{"formula": "wurtzite-type ZnO with calcium substituted on 50% of the cation sites", "case": "stress-free, one quasi-random Zn24Ca24O48 cell, single domain", "xc": "HSE06 hybrid DFT", "remark": "the same calculation in r2SCAN+rVV10 missed its lab check", "film piezoelectric modulus d33,f under substrate clamping, along c [pm/V]": 29.56}
{"formula": "polar orthorhombic (Pca21) Hf0.25Zr0.75O2 with Si on 6.25% of the cation sites", "case": "stress-free, one quasi-random Zr23Hf7Si2O64 cell, single domain, axis 1 the long one and 3 along the polarization as counted from fluorite", "xc": "DFT-LDA", "remark": "not checked against measurements; a more distorted form of the stress-free polar phase is lower", "film piezoelectric modulus d33,f under substrate clamping, along c [pm/V]": -5.39}
{"formula": "polar Pca2₁ phase of HfO2 with 6.25 cat.% Ba and compensating vacancies on 3.12% of O sites", "case": "(111) film at 0% biaxial strain, one quasi-random Hf30Ba2O62 cell, single domain, axis 1 the long one and 3 along the polarization as counted from fluorite", "xc": "r2SCAN meta-GGA", "remark": "not checked against measurements", "out-of-plane d33,f of a substrate-clamped film [pm/V]": -4.79}
{"formula": "Sr/Mo co-substituted Pca2₁ HfO2 (Sr on 6.25% of cation sites, Mo on 6.25% of cation sites)", "case": "stress-free, one quasi-random Hf28Sr2Mo2O64 cell, single domain, axis 1 the long one and 3 along the polarization as counted from fluorite", "xc": "HSE06 hybrid DFT", "remark": "not checked against measurements", "film piezoelectric modulus d33,f under substrate clamping, along c [pm/V]": -6.61}